Calculated properties

Calculations on Mn2TiS6 in C2/m with rev-vdW-DF2+SOC yield a calculated band-gap energy of 0.00 eV.

As measured, Ta2O5 (phase not stated) has a band gap of 4.0 eV (n-type). Calculations on Ta2O5 in C2/m (+4.5% shear, axes [001] and [010]) with HSE06 hybrid DFT yield a calculated band-gap energy of 4.70 eV.

With HSE12s+SOC, we obtain for LaAu in P63/mmc (on the lattice of LaPt) a calculated band-gap energy of 0.00 eV.

With optB86b-vdW, we obtain for C6H4BrNO in P2_1 a calculated band-gap energy of 0.79 eV.

With MS0, we obtain for CrV2Ti in Fm-3m a calculated band-gap energy of 0.00 eV.

Calculations on Al4Pt3Ru in P4/mmm with PBEsol+DMFT yield a calculated band-gap energy of 0.00 eV.

With M11, we obtain for SnCdAg2Te4 in I-42m (uniaxial [001] strain of +2%) a calculated band-gap energy of 4.50 eV.

Calculations on MnTlAgTe2 in F222 with PBEsol+DMFT yield a calculated band-gap energy of 1.12 eV.

Calculations on CoPt2Si in Fmmm with r2SCAN meta-GGA yield a calculated band-gap energy of 0.00 eV.

Calculations on InB2N3 in P6_3/m with GW (G0W0@r²SCAN) yield a calculated band-gap energy of 3.31 eV.

Calculations on RbCO in I4/mmm with r2SCAN meta-GGA yield a calculated band-gap energy of 2.79 eV.

Calculations on AlGaTa6 in P-6m2 with GGA-PBEsol yield a calculated band-gap energy of 0.00 eV.